| formula | case | functional | remark | result |
|---|---|---|---|---|
| pristine Si(001)(2×1) | band of the As-H stretch of AsH2 bonded to Si (the lower in wavenumber of 2 such; one mode per cell) at the reacting site after the step AsH3(g) → AsH2* + H* (at neighbouring atoms of two dimers in one row (bare Si and bare Ge)), computational cell 2.4 nm² in area | GGA-PBEsol | not checked against measurements; the product may have lower forms | infrared intensity (per cell, field normal to the surface) 4.8 km/mol |
| Zn0.67Mg0.33O, layered hexagonal, buckling suppressed by constraint, Ga dopant on 12.5% and compensating V_cation on 6.25% of cation sites | σ = 0, single SQS configuration, Zn23Mg16Ga6O48 | GGA-PBEsol | not checked against measurements | energy relative to the wurtzite phase 12.3 meV per formula unit |
| monoclinic (P21/c) ZrO2 where Y occupies 12.5% of the cation sites and F occupies 6.25% of the anion sites | σ = 0, single SQS configuration, Zr28Y4O60F4 | LDA | - | mean static permittivity (at fixed strain) 18.3; lowest principal static permittivity (at fixed strain) 15.6; middle principal static permittivity (at fixed strain) 19.2; highest principal static permittivity (at fixed strain) 20.1 |
| amorphous In-Zn oxide (In:Zn = 2:1) | O atom (bonded to 4 In; 2.70 Å from the defect) at interstitial H (charge -1; as H on metal; nearest metals In at 1.8 Å, In at 1.9 Å, Zn at 2.9 Å, In at 3.0 Å and Zn at 3.4 Å) | r²SCAN | such values missed their lab check; a learned potential made the glass; usually not the lowest form at this charge | quadrupole coupling C_Q of ¹⁷O 0.38 MHz; field-gradient asymmetry η 0.78 |